DFT results

Formula  Functional  Remark  Result
a fault with a vector of about [0.44 -0.38 0.5], which began as the Al-rich antiphase boundary on (2 1 0) with displacement vector 1/2[1 -1 1] in CsCl-type RhAl  r²SCAN  not checked against measurements; it slid to another displacement vector as it relaxed  APB formation energy per unit area, elemental Al as the reservoir 0.675 J/m2
(334)[1-10] symmetric tilt CSL boundary (Σ = 17) in diamond-lattice Si  r²SCAN  not checked against measurements; may depend on the cell's size  reversible work of separation into plain, relaxed crystal faces 2.46 J/m2